DFT results

Within r2SCAN meta-GGA, the (010) surface of NiPdSi₂ in Pmmn, #59 (d_slab = 9.9 Å) is found to have a density of states within about 0.2 eV of the Fermi level of 0.315 states/eV per atom.
Within r2SCAN meta-GGA, the (11-20) surface of 211 MAX phase AlTi₂C (d_slab = 7.7 Å) is found to have a density of states within about 0.2 eV of the Fermi level of 0.745 states/eV per atom.
Within DFT (PBE), the (0001) surface of Mo₄Ta in R-3m, #166 (d_slab = 18.2 Å) is found to have a density of states within about 0.2 eV of the Fermi level of 0.678 states/eV per atom.
A (100) film of TiMoSi2 (about 8 Å thick (on the ordered crystal's own axes)) was studied in r2SCAN meta-GGA, where its density of states within about 0.2 eV of the Fermi level equals 0.664 states/eV per atom.
Within DFT (PBEsol), the (10-10) surface of SrCaMg4 in P63mc (11.0 Å film) is found to have a density of states within about 0.2 eV of the Fermi level of 0.868 states/eV per atom.
Within DFT (PBE), the (001) surface of face-centered cubic silver (d_slab = 10.1 Å) is found to have a density of states within about 0.2 eV of the Fermi level of 0.262 states/eV per atom.
Within PW91, tetragonal tungsten disilicide is found to have a density of states within about 0.2 eV of the Fermi level of 0.089 states/eV per atom.
Within DFT (PBE), the (010) surface of MnP-type NiSi in Pnma (6.8 Å film) is found to have a density of states within about 0.2 eV of the Fermi level of 0.409 states/eV per atom.
The (100) surface of WTaN₂ in Imm2, #44 (d_slab = 5.8 Å) was studied in DFT (PBEsol), where its density of states within about 0.2 eV of the Fermi level equals 0.607 states/eV per atom.
Within DFT (PBEsol), hcp Pt in P63/mmc is found to have a density of states within about 0.2 eV of the Fermi level of 1.971 states/eV per atom and a mean Fermi velocity of 3.613 10⁵ m/s.
A 2D slab of germanium diselenide in P-3m1, #164 (4-layer-thick film) was studied in RPBE+SOC, where its density of states within about 0.2 eV of the Fermi level equals 0.245 states/eV per atom.
The (110) surface of GaFe in Pm-3m, #221 (d_slab = 6.1 Å) was studied in DFT-LDA, where its density of states within about 0.2 eV of the Fermi level equals 1.357 states/eV per atom, its spin polarisation near the Fermi level equals -57.18 % and its largest spin moment on one atom equals 2.107 μB.